Computed values

r2SCAN predicts that hexagonal Ta2Ni3Zn (P63/mmc) has a volume of 13.1 Å³ per atom.
r2SCAN predicts that Cs3PbF6 (P21/c) has a net moment of 0.00 μB per atom.
r2SCAN predicts that trigonal ZnTa2O6 (P321) has an energy of formation of -2.78 eV per atom.
r2SCAN+rVV10 predicts that monoclinic C7H4OBr2 (P21/m) has an energy of formation of 0.00 eV per atom.